DFT results

Q: What does rev-vdW-DF2 give for Ir(CH3C(O)CHC(CH2)O)(CO)2 adsorbed on Al/Ir-terminated IrAl(110)?
A: The nearest surface Al distance from adsorbate Ir is 2.43 Å, the shortest Ir(adsorbate)–Ir(surface) bond length is 2.66 Å, the nearest surface Ir distance from adsorbate C is 2.04 Å, the nearest surface Al distance from adsorbate C is 2.51 Å, the nearest surface Al distance from adsorbate O is 1.85 Å and the largest C-C bond length inside the adsorbate is 1.50 Å.